DFT results

Task: estimate the r2SCAN+rVV10 result for perovskite KTaO3 with 4 Nb for Ta in 8 formula units (one quasi-random cell, stress-free, space group Cc, pseudocubic axes a ≤ b ≤ c) (remark: not checked against measurements).
Answer: length of lattice vector a 3.991 angstrom, unit cell parameter b 3.992 angstrom, c-axis lattice constant 3.992 angstrom, V/f.u. 63.62 Å³ and average cation–anion–cation bond angle between linked octahedra 175.0 °

Q: What does DFT (PBEsol) give for AlN:Zn,Zr (8.33 and 8.33 cat%, respectively), layered hexagonal structure with the layers fixed flat (clamped to the wurtzite phase's (0001) plane at 0% biaxial strain, one quasi-random Al40Zn4Zr4N48 cell) (remark: not checked against measurements)?
A: The unit-cell dimension a is 3.171 angstrom and the c-axis lattice parameter is 4.535 angstrom.